We ran PBEsol on orthorhombic PtPdGeSi (Pmc21) and found that its bulk modulus is 166 GPa.
We ran rVV10 on trigonal SnSb4Te7 (P-3m1) and found that its bulk modulus is 37 GPa.
We ran PBEsol on tetragonal LiNaK2Te2 (P-4m2) and found that its bulk modulus is 19 GPa.
When trigonal Sn3S3Se2Te (P3m1) is calculated with rVV10, the bulk modulus is 33 GPa.
We ran PBEsol on SrSnS2 (R-3m) and found that its bulk modulus is 57 GPa.
We ran HSE06 on Ta4NbMo2 (Cmmm) and found that its bulk modulus is 217 GPa.
When cubic In8Au3Ni (Pm-3m) is calculated with PBEsol, the bulk modulus is 77 GPa.
We ran PBEsol on trigonal Sn2AlLa (P-3m1) and found that its bulk modulus is 57 GPa.
We ran PBEsol on tetragonal CuAgHf2 (P4mm) and found that its bulk modulus is 136 GPa.
When cubic Ag7Ni (Fm-3m) is calculated with EAM (force field), the bulk modulus is 113 GPa.
When cubic RuTaWV (F-43m) is calculated with r²SCAN, the bulk modulus is 260 GPa.
When tetragonal ScMgGe2 (P4/mmm) is calculated with PBEsol, the bulk modulus is 76 GPa.
When TaTiSi2C4 (P3m1) is calculated with MACE-MPA-0 (machine-learned potential), the bulk modulus is 171 GPa.
When monoclinic La2NSeF (C2/m) is calculated with PET-MAD-S 1.6 (machine-learned potential), the bulk modulus is 62 GPa.
When tetragonal Al2InP2Sb (I-4m2) is calculated with BEEF-vdW, the bulk modulus is 61 GPa.
When rhombohedral AlZnSbS (R3m) is calculated with PET-OMat-S (machine-learned potential), the bulk modulus is 50 GPa.
We ran r²SCAN on tetragonal Pd5FeV2 (I4/mmm) (remark: doubtful) and found that its bulk modulus is 170 GPa.
We ran PBEsol on rhombohedral Ga6Ru2CaLi3 (R3m) and found that its bulk modulus is 85 GPa.
We ran MACE-MPA-0+D3(BJ) (machine-learned potential) on cubic SnSr6GeO2 (Fm-3m) and found that its bulk modulus is 50 GPa.
When rhombohedral Na3K3SbAs2H3 (R3) is calculated with PBEsol, the bulk modulus is 16 GPa.
When tetragonal Ru2YSrGe2 (P4mm) is calculated with PET-OMAD-S (machine-learned potential), the bulk modulus is 63 GPa.
When orthorhombic SnMn5 (Cmmm) is calculated with PBEsol, the bulk modulus is 198 GPa.
When cubic Pt7Sc (Fm-3m) is calculated with HSE06, the bulk modulus is 241 GPa.
We ran r²SCAN on tetragonal BSi2As (I-42d) and found that its bulk modulus is 114 GPa.